Crystal	Functional	Interfacial separation [Å]
Co(0001) on Sc2Si2O7(111) (thortveitite structure)	r2SCAN+rVV10	1.49
Li(110)/Hf-ended orthorhombic perovskite-type SrHfO<sub>3</sub>(101)	r2SCAN+rVV10	1.77
Cr(110) on KBr(110) (rock salt structure)	r2SCAN+rVV10	2.53
Pt(001)/Ti-ended 312 MAX-type Ti<sub>3</sub>AlC<sub>2</sub>(0001)	r2SCAN+rVV10	2.09
Ag(111)/andalusite-type Al<sub>2</sub>SiO<sub>5</sub>(101)	r2SCAN+rVV10	2.04
Ir(001)/monoclinic tungsten trioxide-type WO<sub>3</sub>(010)	r2SCAN+rVV10	2.02
K(110) on ScN(001) (rock salt structure)	r2SCAN+rVV10	3.08
Cr(110)/rhenium diboride-type ReB<sub>2</sub>(11−20)	r2SCAN+rVV10	1.87
Al3Sc(111) on ZrO2-ended BaZrO3(001) (cubic perovskite structure)	r2SCAN+rVV10	2.24
TiN(001)/TiO<sub>2</sub>(100) (rutile type)	r2SCAN+rVV10	2.06
Pt(001)/rock salt-type MgO(001)	r2SCAN+rVV10	2.43
W(110)/Ca-ended orthorhombic perovskite-type CaZrO<sub>3</sub>(010)	r2SCAN+rVV10	2.31
Cu(111)/orthorhombic perovskite-type LaInO<sub>3</sub>(010)	r2SCAN+rVV10	1.80
Al(111)/wurtzite-type AlN(10−10)	r2SCAN+rVV10	2.23
Ir(111)/Zr-ended orthorhombic perovskite-type SrZrO<sub>3</sub>(101)	r2SCAN+rVV10	2.15
Au(111) on HfGeO4(112) (scheelite structure)	r2SCAN+rVV10	1.94